DD-PBE0 run on Ca2CdSbBi (space group Cmc2_1, #36), constrained to the Ca2MgSbBi lattice finished: theoretical direct band gap = 0.542 eV